Calculated properties

1. tetragonal Ti$_{4}$Nb$_{3}$In (P4/mmm): r2SCAN meta-GGA ρ × λ (worst axis) 15.6 ×10⁻¹⁶ Ω m²
2. tetragonal La$_{2}$Pt$_{4}$ZnSb$_{3}$ (P-4m2): r2SCAN meta-GGA ρ × λ (worst axis) 29.7 ×10⁻¹⁶ Ω m²
3. Ba2Ni3Al9 (C2/c): r2SCAN meta-GGA ρ × λ (worst axis) 71.8 ×10⁻¹⁶ Ω m²
4. trigonal MnTeS (P3m1): r2SCAN+rVV10 ρ × λ (worst axis) 29.2 ×10⁻¹⁶ Ω m², spin polarisation of the current 63 %